{"formula": "non-crystalline HfO2 with 6.7 surface OH groups per square nanometer", "case": "reaction [C4H9S]* + MoO2Cl2 → Cl* + [C4H9S]MoO2Cl at a full inhibitor layer of butanethiol (bound by BuSH + OH* → C4H9S* + H2O; 3.3 per nm²), less one molecule per cell,, 1.19 nm² periodic slab, gas held at 10 Pa", "xc": "transition-state theory on HSE06-D3(BJ)//r2SCAN+rVV10", "remark": "not checked against measurements; one patch of a glass that a learned potential made; with estimated vibrations", "EA (Arrhenius) for volatile product desorption at 400 °C [eV]": 1.42, "log10 of the desorption rate constant of the gaseous product in s⁻¹ at 400 °C": 9.3}
{"formula": "amorphous WO3, OH coverage 4.1 nm⁻² (native WOx model)", "case": "reaction O-H* + Ru(dmpd)2 → O-Ru(dmpd)* + Hdmpd (Ru(dmpd)2 = bis(2,4-dimethylpentadienyl)ruthenium), 1.46 nm² periodic slab, gas held at 10 Pa", "xc": "transition-state theory on HSE06-D3(BJ)//r2SCAN+rVV10", "remark": "not checked against measurements; one patch of a glass that a learned potential made", "EA (Arrhenius) for volatile product desorption at 250 °C [eV]": 0.89, "log10 of the desorption rate constant of the gaseous product in s⁻¹ at 250 °C": 11.4}